Simulation summary

1. Ir2TiGa (Fm-3m), on the lattice of Ir2ZnGa: hybrid DFT (HSE06) computed E_gap 0.0 eV
2. disilver trioxide (Ag2O3) (No. 43), +3.38% [010]/[001] shear strain: hybrid DFT (HSE06) computed E_gap 1.9 eV
3. Ni1 Te1 Tl1 (No. 12), using the NiTlSe cell parameters: PBEsol+DMFT computed E_gap 0.0 eV
4. As2 Cs1 Mg4 Sb1 (No. 123), -1% (100) biaxial strain: DFT (PBEsol) computed E_gap 0.8 eV
5. CdHgGe2P3As (P1): DFT (PBEsol) computed E_gap 0.1 eV
6. F6 In2 Mo1 Na1 (No. 139): TPSSh computed E_gap 2.0 eV
7. C7 Si1 Sn2 (No. 8): DFT (PBEsol) computed E_gap 0.0 eV
8. Cd2 Pb2 Se5 Sn1 (No. 160), R3m ordering, 25% unlike pairs: DFT (PBEsol) computed E_gap 0.3 eV
9. Rb3TeO3F3 (R3): hybrid DFT (HSE06) computed E_gap 4.6 eV
10. Mo2SSe2Te (P3m1): evGW@r2SCAN computed E_gap 1.1 eV
11. Zn2Si2PSb2As (C2), +4.5% biaxial strain in the (001) plane: hybrid DFT (HSE06) computed E_gap 0.7 eV
12. PbTl2Se2O8 (R-3m): hybrid DFT (HSE06) computed E_gap 5.1 eV
13. At2 Cl2 Cs2 Ge1 (No. 139): hybrid DFT (HSE06) computed E_gap 2.3 eV
14. Sc2Al3BN6 (R3), on the lattice of Ga2Al3BN6: hybrid DFT (HSE06) computed E_gap 4.7 eV
15. CrSi2 (P4/mmm): DFT (LDA) (remark: not the ground state) computed E_gap 0.0 eV [measured: CrSi2 (phase not stated): band gap 0.3 eV (single crystal, thermal gap from resistivity slope, high-temperature resistivity)]
16. Co2InAg3Ru4 (Amm2): DFT (r2SCAN) computed E_gap 0.0 eV
17. Ba2MgMnO6 (Fm-3m): DFT (PBEsol) computed E_gap 0.0 eV
18. Al7 In1 N8 (No. 164): DFT (r2SCAN) computed E_gap 4.4 eV
19. NaBe2Zn2P3 (R3m), R3m order with 50% unlike pairs: PBE0-1/3 computed E_gap 2.1 eV
20. Ag1 Au4 Cd2 In6 Y4 Zn1 (No. 44): DFT (r2SCAN) computed E_gap 0.0 eV
21. Bi1 N6 Nb2 (No. 12): hybrid DFT (HSE06) computed E_gap 0.0 eV
22. Br1 Cd1 Cl1 F1 K1 (No. 6), Pm ordering, 57% unlike pairs: hybrid DFT (HSE06) computed E_gap 4.6 eV
23. I2 K1 Tl1 (No. 166), pressurized to 4 GPa: WC computed E_gap 2.7 eV
24. Cu2ZnSiSSe3 (Cm), Cm order with 50% unlike pairs: evGW0@r2SCAN computed E_gap 1.6 eV
25. Al5As4Sb (I-4), +1.5% uniaxial strain along [001]: hybrid DFT (HSE06) computed E_gap 1.9 eV
26. C1 V2 W1 (No. 63): WC computed E_gap 0.0 eV
27. Hg1 Zn5 (No. 189): MS1 computed E_gap 0.0 eV
28. Ag2 Ba1 Cu2 Eu1 Ge4 (No. 21), +2% uniaxial strain parallel to [001]: HISS computed E_gap 0.0 eV
29. Cs2Li2HfS4 (C222): hybrid DFT (HSE06) computed E_gap 4.1 eV
30. Cs3 F6 Lu1 (No. 225): MS2 computed E_gap 5.4 eV
31. NbNiSi3 (Cmmm), +0.8% uniaxial strain along [001]: HISS computed E_gap 0.0 eV
32. C6H12S2 (No. 2), pressurized to 1.5 GPa: GLLB-SC computed E_gap 3.8 eV